## ScCoCuIn (F-43m)
N12 results
density of states within about 0.2 eV of the Fermi level: 0.801 states/eV per atom
mean Fermi velocity: 3.682 10⁵ m/s
spin polarisation near the Fermi level: -5.24 %

## Ag2Cd6SrZn2 (#38)
HSE06 results
remark: doubtful
energy of mixing from SrCd6Zn4 and SrCd6Ag4 in the P-6m2 structure: 2.352 meV/atom

## HgS3Zn2 (#4), (1 1 0) surface plane, film 3.8 angstroms in thickness
PBEsol results
ionization potential: 5.97 eV

## AsCdCs, (100)-oriented slab, film thickness ~9 Å, plane indexed on the ordered lattice, P replacing the outermost As atoms
HSE06 results
ionization potential: 3.05 eV

## ZnWO4 (P2/c), Mo substituting for Zn, 1 in 4
PBEsol+DMFT results
largest lasting moment of a d shell in the paramagnet: 2.622 μB
largest instantaneous moment of a d shell: 2.838 μB

## AgCuGeTe4Zn (#82), Pb(Ag) defect, 1-in-4 replacement
r²SCAN results
lattice constant a: 6.210 Å
lattice constant c: 12.40 Å
mean distance from the doped site to its 4 nearest neighbours: 3.058 Å
change in volume per atom: 3.542 %

## Ga3AlN4 (R3m), neutral Ga vacancy (site 2 of 3), 32-atom cell
vdW-DF results
remark: doubtful
calculated widest gap near the Fermi level: 1.019 eV
experiment: Al0.25Ga0.75N (alloy): optical gap 4.2 eV (film, nanostructure, 10 K, approximate absorption edge, waveguide layer in GaN quantum dot heterostructure, photoluminescence excitation)

## PtCuAl6 (Pmmm), Cd substituting for Al (site 1 of 3), 1 in 24
HSE06 results
remark: doubtful
substitution energy: 0.76 eV

## YMoO3 (Pnma), (001) surface, 10.4 Å film
PBEsol+DMFT results
remark: not the ground state
largest lasting moment of a d shell in the paramagnet: 2.641 μB
largest instantaneous moment of a d shell: 2.843 μB

## Ag5Ba2Mg5 (#47)
PBEsol results
volume: 24.0 Å³ per atom

## Bi2Pd9Zn (#123)
r²SCAN-L results
remark: doubtful: it includes the strain energy of another functional's geometry
formation energy: -0.27 eV per atom

## BiPSc2 (#160), (11-20) surface plane, film 5.6 angstroms in thickness
r²SCAN results
surface energy: 1.15 J/m²

## Cs3H5Pd (#127), neutral Cu(i) defect, supercell of 36 atoms
HSE06 results
calculated widest gap near the Fermi level: 2.329 eV
calculated gap between filled and empty levels: 0.431 eV
net spin moment of the cell: 1 μB
largest spin moment on one atom: 0.174 μB

## Bi4Ni (#125), (1 0 1) surface plane, film 9.0 angstroms in thickness
optB86b-vdW results
remark: doubtful
density of states within about 0.2 eV of the Fermi level: 0.500 states/eV per atom

## Mo3Nb2 (#123), neutral V(Mo) defect (site 2 of 4), 40-atom host supercell, Mo-rich regime
r²SCAN+rVV10 results
remark: doubtful: it includes the strain energy of another functional's geometry
formation energy: 3.25 eV

## PS4Sb (#20)
LDA results
calculated widest gap near the Fermi level: 1.690 eV
calculated gap between filled and empty levels: 1.690 eV

## NbWMo2 (P4/mmm), neutral Nb vacancy, 32-atom cell
PBEsol results
density of states within about 0.4 eV of the Fermi level: 0.655 states/eV per atom

## Pt5In3 (Pbam)
HSE06 results
volume: 16.8 Å³ per atom

## V4W5 (#12), (0 0 1) surface plane, film 19.5 angstroms in thickness
r²SCAN results
work function: 3.53 eV

## Pb3SSe2 (C2/c), Te substituting for S, 1 in 6
revTPSS results
remark: doubtful: it includes the strain energy of another functional's geometry
substitution energy: 0.50 eV

## 2H-Te2W, Sn(Te) defect, 1-in-16 replacement
PBEsol results
remark: doubtful
net spin moment of the cell: 0.187 μB
largest spin moment on one atom: 0.039 μB

## As2BaGeSr (#4)
r²SCAN results
mean distance from Ba to its 7 nearest neighbours: 3.386 Å
mean distance from Sr to its 7 nearest neighbours: 3.327 Å

## HITeZr (#160), 2D form, 4-layer slab
HSE06+D3(BJ) results
remark: doubtful
work function: 2.53 eV

## C3Sc2W2 (#12), (0 0 1) surface plane, film 5.2 angstroms in thickness
r²SCAN results
mean distance to the nearest neighbour: 2.087 Å
distance between the film's outermost nuclei: 3.217 Å
shortest distance between two atoms: 1.959 Å

## AuTlS2 (P4/mbm), (100) surface, 14.8 Å film
PBEsol results
electron affinity: 4.98 eV

## C15 Co2Ta (#227), Cr(Ta) defect, 1-in-8 replacement
PBEsol+DMFT results
largest lasting moment of a d shell in the paramagnet: 2.987 μB
largest instantaneous moment of a d shell: 3.389 μB

## MoN7Ti4Zr2 (#12), (1 0 0) surface plane, film 9.6 angstroms in thickness
HSE06 results
calculated band gap: 0.00 eV

## Ba3Ge2Si2 (#71), Ga(Si) defect, 1-in-10 replacement
HSE06 results
density of states within about 0.4 eV of the Fermi level: 0.419 states/eV per atom

## Be2HgS4Zn (#8), (0 1 0) surface plane, film 9.2 angstroms in thickness
r²SCAN+D4 results
remark: doubtful: it includes the strain energy of another functional's geometry
surface energy: 0.41 J/m²

## S2Te2Y3 (#12), (0 0 1) surface plane, film 7.2 angstroms in thickness
HSEsol results
work function: 4.07 eV

## PtTe (#166), Ir(Pt) defect, 1-in-14 replacement
optB88-vdW results
density of states within about 0.4 eV of the Fermi level: 0.479 states/eV per atom

## Ga2S3Se2 (#8)
rev-vdW-DF2 results
remark: doubtful: it includes the strain energy of another functional's geometry
energy of mixing from Ga2Se5 and Ga2S5 in the I4/m structure: -45.59 meV/atom